Calculated properties

With r²SCAN on r²SCAN+rVV10 geometries, we obtain for a free-standing (010) slab of polar orthorhombic (Pca21) Hf0.5Zr0.5O2 with 6 cation layers (c-axis polarization, plane-by-plane Hf/Zr alternation, top and bottom each with 1 × (2 Cl in place of one O) per 27 Å² cell) (remark: not checked against measurements; the bare film is only metastable) a reaction energy ΔEr of the pristine film with HCl, releasing H2O, per O replaced by 2 Cl (negative if favourable) of -1.440 eV.